InScF4 (C2/c) / hybrid DFT (HSE06) / calculated energy gap: 3.66 eV
TiSn2S6 (C2/m) / r2SCAN+rVV10 / calculated energy gap: 0.60 eV
Nb2SeS (Pmm2) / DFT (r2SCAN) / calculated energy gap: 0.00 eV
TiMoS2Te2 (P3m1), +3% shear strain between [11-20] and [0001] / rev-vdW-DF2 / calculated energy gap: 0.00 eV